Calculated properties

Crystal	Space group	Method	Result
Sm2InGe2	P4/mbm	r²SCAN	plasma energy 3.5 eV; root mean square Fermi speed 0.52 ×10⁶ m/s; coupling weighted logarithmic mean phonon energy 11 meV; coupling weighted root mean square phonon energy 14 meV; lambda times mean square phonon energy 100 meV²; phonon energy below which half of lambda lies 12 meV
Ca2YAg3	P4/mmm	r²SCAN	plasma energy (a) 5.3 eV; plasma energy (c) 4.0 eV